First-principles data

Q: What does PBEsol+U+SOC give for Ba2UCrO6 in Fm-3m?
A: The maximum site-projected spin moment is 2.654 μ_B and the maximum absolute site-resolved orbital moment m<sub>orb</sub> is 0.936 μ_B.

Q: What does rev-vdW-DF2 give for monoclinic copper(III) fluoride in C2/m, monoclinic (shear strain of +3% between the [010] and [001] directions)?
A: The maximum site-projected spin moment is 1.029 μ_B, the median energy of optical transitions is 2.710 eV, the total energy per atom referenced to zero strain is 0.328 meV per atom and the stress in shear is 0.271 GPa.